Simulation summary

Crystal & Case & Theory & Remark & O 1s BE (vs. E$_{vac}$ of the adsorbate-free surface, one-point calibration to experiment) [eV] & XPS chemical shift of O 1s from the substrate component [eV] & O 1s initial-state shift vs. the substrate line [eV] & Core-hole screening contribution to the O 1s BE shift relative to the substrate signal [eV] \\
\hline
amorphous SiO2 with 4.1 OH per nm² & surface O atom (bonded to Si, and to Si of the adsorbate; 0.4 Å below the adsorbate-free surface's top heavy atom) beside the adsorbed product of the step O-H* + Si(OEt)4 → O-Si(OEt)3* + EtOH, coverage 0.69 per nm² & r²SCAN ΔSCF on r²SCAN+rVV10 geometries & its lab check passed, but had no case like this; one small patch, and a learned potential made the glass; the surface is metastable, as it has a lower form; the product may have lower forms & 537.94 & -0.27 & -0.33 & 0.06 \\